At the GGA-PBEsol level, tetragonal Ba1 Ca1 O4 Ti1 (No. 107) (cell parameters taken from BaSrTiO₄) shows a calculated smallest valence-to-conduction band gap at the same k-point of 2.041 eV.
At the GGA-PBEsol level, orthorhombic N3 Nb1 Ti2 (No. 47) shows an electronic density of states near the Fermi level (within about 0.4 eV) of 0.426 states/eV per atom.
At the GGA-PBE level, orthorhombic barium indium niobate (Ba₂InNbO₆) (No. 38) shows a D_calc of 6.314 g/cm3, a mean nearest-neighbor separation of 2.158 Å, a unit cell dimension a of 8.426 Å, a length of lattice vector b of 5.988 Å, a unit-cell edge length c of 6.029 Å and an average Ba-site bond length (3 nearest neighbors) of 2.848 Å.
According to PET-OMat-S (machine-learned potential), zinc blende aluminium arsenide (No. 216) (shear strain of +6.75% between the [110] and [001] directions) has an E_strain of 17.63 meV/atom and a shearing stress (τ) of 3.551 GPa.